Computed values

We ran r2SCAN meta-GGA on a (001)-oriented monoclinic MnAl<sub>2</sub> surface [C2/c] and found that its work function is 4.2 eV. We ran r²SCAN+rVV10 on monoclinic Rb<sub>7</sub>Li<sub>5</sub>Cd<sub>3</sub>Mn<sub>2</sub>Fe<sub>2</sub>S<sub>14</sub> [Cm] and found that its formation energy is -1.2 eV per atom. When KTi2BiTe [I4mm] (double counting: fixed, bands: r2scan, kelvin: 600) is calculated with r²SCAN+DMFT at 600 K with a fixed double counting, paramagnetic, the paramagnet's gap by DMFT is 0.0 eV, the paramagnet's largest lasting local moment along one axis by DMFT is 0.70 μB and the largest instantaneous local moment along one axis by DMFT is 1.72 μB. We ran r2SCAN meta-GGA on monoclinic Nb<sub>2</sub>InSn [C2/m] and found that its formation energy is -0.1 eV per atom. When rhombohedral RuO<sub>3</sub> [R-3c] is calculated with r2SCAN meta-GGA, the formation energy is -0.8 eV per atom. We ran HSE06 hybrid DFT on tetragonal Li<sub>2</sub>Ba<sub>2</sub>Mn<sub>6</sub>P<sub>4</sub>OSe<sub>2</sub> [I4/mmm] and found that its calculated band gap is 1.3 eV. We ran r²SCAN0 on monoclinic KNdP<sub>4</sub>O<sub>12</sub> [P2<sub>1</sub>] (remark: 4f levels left out) and found that its calculated least direct gap is 8.60 eV. When orthorhombic Cr<sub>3</sub>BC [Pnma] (NM calculation) is calculated with r2SCAN meta-GGA, the bulk modulus is 303 GPa.